Computed values

When an O atom (bonded to 1 In, 1 Ga and 1 Zn; 3.85 Å from the defect) at an O vacancy holding two H (charge 0; as two H on metals; the missing O was bonded to 2 In and 1 Zn; nearest metals In at 2.0 Å, In at 2.4 Å, Zn at 3.2 Å, Ga at 3.3 Å and Ga at 3.6 Å) in InGaZnO4 (amorphous) is calculated with LAK on r2SCAN geometries (remark: such values missed their lab check; a learned potential made the glass), the quadrupole coupling C_Q of ¹⁷O is 4.46 MHz.